Computed values

Crystal; Symmetry; Case; Functional; Remark; Result
hexagonal TiPtAl; P63/mmc, #194; -; DFT (r2SCAN); -; V/N 15.3 Å3/atom
rhombohedral Mg2Zn3S5; R3m, #160; -; DFT (r2SCAN); -; "lowest zone-center optical phonon frequency (negative if imaginary) 48.02 cm⁻¹; lattice thermal conductivity (κxx + κyy + κzz)/3 at room temperature 15.13 W/mK; κL perpendicular to c at room temperature 17.88 W/mK; c-axis κ_lat at room temperature 9.628 W/mK; isotropic average of the lattice thermal conductivity tensor at room temperature in the absence of isotopic disorder 15.82 W/mK"
trigonal Ca3Cd2Cu2As4; P-3m1, #164; on the lattice of Ca3Mg2Cu2As4; DFT (r2SCAN); without LO-TO splitting; maximum zone-center phonon frequency (no LO-TO splitting) 247 cm⁻¹
trigonal BaHfP2O8; P-3m1, #164; +0.75% biaxial strain in the (0001) plane; DFT (r2SCAN); -; strain perpendicular to the (0001) plane -0.533 %